DFT results

When wurtzite BeTe (P6$_{3}$mc, hexagonal) (carriers: holes) is calculated with a model fitted to full electron-phonon transport (PBEsol, on bands fitted to HSE06's, with spin-orbit coupling), the highest direction-averaged hole power factor (PF), modeled by a fit to full matrix elements is 20 μW/(cm K²).